We ran LDA on KLaTi2O6 [Amm2] (+3.38% shear strain between [100] and [001]) and found that its computed smallest valence-to-conduction band gap at the same k-point is 2.454 eV.
We ran GGA-PBE on In<sub>2</sub>AlN<sub>3</sub> [P3m1, #156] (biaxially strained by -1% in the (0001) plane) and found that its a is 3.382 angstrom, its lattice parameter c is 16.90 angstrom, its density is 5.922 g cm⁻³, its average nearest-neighbor distance ⟨d<sub>NN</sub>⟩ is 2.027 angstrom, its shortest Al–neighbor distance in the first coordination shell is 1.881 angstrom and its longest Al bond length in the first coordination shell is 2.026 angstrom.
We ran GGA-PBE on cadmium sulfide [P6<sub>3</sub>mc, #186] and found that its density is 4.609 g cm⁻³, its average nearest-neighbor distance ⟨d<sub>NN</sub>⟩ is 2.566 angstrom, its a is 4.192 angstrom, its lattice parameter c is 27.36 angstrom and its ⟨d<sub>NN</sub>⟩ (Cd site, 4-fold coordination) is 2.566 angstrom. In experiments on CdS (hexagonal, P63mc), the density is 4.83 g/cm³ (293 K).
We ran LAK on Ba4PdO6 [R-3c] and found that its cell volume per atom is 18.1 Å^3/atom.